With r²SCAN, we obtain for CsUIrO6 [Imma] a total m_s (with SOC) of 0.21 μB per formula unit.

Calculations on LiRa3IrO6 [C2/c] with r²SCAN yield a total m_s (with SOC) of 1.64 μB per formula unit.